Within r2SCAN on r2SCAN+rVV10 geometries, an m-ZrO2 (111) slab in vacuum (P21/c, 2 cation layers) (H2O uptake: 4 per 49 Å² per face) (remark: not checked against measurements) is found to have an energy relative to the bulk monoclinic (P21/c) phase and free H2O at 0 K of -150.9 meV per cation. a free-standing (-101) film of 8 cation layers cut from monoclinic (P21/c) Hf0.5Zr0.5O2 (Hf and Zr in alternate planes, with 5 H2O taken up on each face per 35 Å² cell) was studied in LDA on r2SCAN+rVV10 geometries (remark: not checked against measurements), where its energy relative to the bulk monoclinic (P21/c) phase and free H2O at 0 K equals -424.2 meV per cation.